Q: What does MACE-MPA-0 (machine-learned potential) give for HfTiPdZn in P4mm ((1,1) superlattice)?
A: The K_0 is 106 GPa.